{"formula": "θ-Al2O3", "sg": "C2/m", "case": "Hf on Al's site next to Hf on Al's site, charge +1, spin 1/2, on the Al site with 6 O at a mean 1.93 Å and the Al site with 6 O at a mean 1.93 Å, about Cs symmetry, nucleus: Al with 4 O at 1.74 to 1.78 Å, 3.28 Å from the atom with the most spin, mean of 2 alike", "xc": "PBEsol on HSE06 geometries", "remark": "the isotropic part lacks core polarization", "isotropic ²⁷Al HFCC [MHz]": 7.85, "²⁷Al anisotropic hyperfine constant b (A∥ = a + 2b) [MHz]": 0.68}
{"formula": "wurtzite aluminium nitride", "sg": "P6₃mc", "case": "Ti_Al–Be_Al pair, charge -1, spin 1/2, about Cs symmetry, nucleus: Al with 4 N at 1.85 to 1.92 Å, 3.07 Å from the atom with the most spin, mean of 2 alike", "xc": "r2SCAN on HSE06 geometries", "remark": "the isotropic part lacks core polarization", "isotropic ²⁷Al HFCC [MHz]": 5.63, "²⁷Al anisotropic hyperfine constant b (A∥ = a + 2b) [MHz]": 0.96}